At the DFT (r2SCAN) level, ZrNiSi (No. 139) shows a lattice constant a of 3.736 Å, a lattice constant c of 12.96 Å, a density of 6.536 g/cm³ and a mean distance to the nearest neighbour of 2.488 Å.
At the DFT (r2SCAN) level, MgZnSSe (No. 186) (under 2 GPa pressure) shows a lattice constant a of 3.976 Å, a lattice constant c of 12.88 Å, a density of 3.780 g/cm³, a mean distance to the nearest neighbour of 2.372 Å, a shortest distance from S to its first shell of neighbours of 2.318 Å and a longest distance from S to its first shell of neighbours of 2.411 Å.
According to DFT (PBEsol), FrAu3S2 (No. 12) has a lattice constant a of 10.67 Å, a lattice constant b of 6.197 Å, a lattice constant c of 5.329 Å, a density of 8.276 g/cm³, a mean distance to the nearest neighbour of 2.557 Å and a mean distance from Au to its 2 nearest neighbours of 2.318 Å.
According to DFT (r2SCAN), BeOsSi (No. 107) has a lattice constant a of 2.990 Å, a lattice constant c of 7.596 Å, a density of 11.12 g/cm³ and a mean distance to the nearest neighbour of 2.455 Å.
According to HSE06+D3, Al4Te3SeAt4 (No. 1) (under 0.5 GPa pressure) has a lattice constant a of 8.106 Å, a lattice constant b of 8.162 Å, a lattice constant c of 8.490 Å, a density of 5.376 g/cm³, a mean distance to the nearest neighbour of 2.554 Å and a shortest distance from Al to its first shell of neighbours of 2.458 Å.
At the r2SCAN+D3(BJ) level, TiPt2S2Se4 (P3m1) (at 2 GPa) shows a lattice constant a of 3.606 Å, a lattice constant c of 15.87 Å, a density of 7.604 g/cm³, a mean distance to the nearest neighbour of 2.465 Å, a shortest distance from Ti to its first shell of neighbours of 2.436 Å and a longest distance from Ti to its first shell of neighbours of 2.580 Å.
According to r2SCAN+D3(BJ), PdPtSn2S8 (No. 2) (+1.2% isotropic strain within the (100) plane) has a lattice constant a of 5.892 Å, a lattice constant b of 7.259 Å, a lattice constant c of 7.260 Å, a density of 5.248 g/cm³, a mean distance to the nearest neighbour of 2.429 Å and a shortest distance from S to its first shell of neighbours of 2.394 Å.
According to DFT (r2SCAN), CaPtPb2O6 (Cmmm) (at 5 GPa) has a lattice constant a of 7.497 Å, a lattice constant b of 10.59 Å, a lattice constant c of 3.432 Å, a density of 9.091 g/cm³, a mean distance to the nearest neighbour of 2.084 Å and a shortest distance from Pb to its first shell of neighbours of 2.146 Å.
At the hybrid DFT (HSE06) level, ordered Sc0.75Al0.25N (No. 139) (+0.5% isotropic strain within the (001) plane) shows a lattice constant a of 4.451 Å, a lattice constant c of 8.697 Å, a density of 4.200 g/cm³, a mean distance to the nearest neighbour of 2.144 Å, a shortest distance from Sc to its first shell of neighbours of 2.174 Å and a longest distance from Sc to its first shell of neighbours of 2.271 Å.
At the DFT (r2SCAN) level, BaSrHf2O6 (R3) shows a lattice constant a of 5.686 Å, a lattice constant c of 16.53 Å, a density of 7.297 g/cm³, a mean distance to the nearest neighbour of 2.152 Å, a shortest distance from O to its first shell of neighbours of 2.050 Å and a longest distance from O to its first shell of neighbours of 2.155 Å.
At the DFT (r2SCAN) level, Ga2SeTe2 (No. 9) (-0.5% isotropic strain within the (010) plane) shows a lattice constant a of 12.39 Å, a lattice constant b of 7.123 Å, a lattice constant c of 7.931 Å, a density of 5.226 g/cm³, a mean distance to the nearest neighbour of 2.472 Å and a shortest distance from Ga to its first shell of neighbours of 2.353 Å.
According to DFT (r2SCAN), TiNbMoZn (P4mm) (-1% uniaxial strain along [001]) has a lattice constant a of 3.268 Å, a lattice constant c of 5.965 Å, a density of 7.872 g/cm³, a mean distance to the nearest neighbour of 2.731 Å, a shortest distance from Mo to its first shell of neighbours of 2.727 Å and a longest distance from Mo to its first shell of neighbours of 3.268 Å.